Cu2RbSbBr6 in R-3
functional: r²SCAN+rVV10
electric field gradient (EFG) Vzz at rubidium nuclei: -2.72 ×10²¹ V/m²
EFG asymmetry parameter η at the Rb site: 0.00
magnitude of CQ(Rb): 8.79 MHz
highest nuclear quadrupole resonance frequency of rubidium: 4.39 MHz
electric field gradient (EFG) Vzz at copper nuclei: 8.88 ×10²¹ V/m²
EFG asymmetry parameter η at the Cu site: 0.00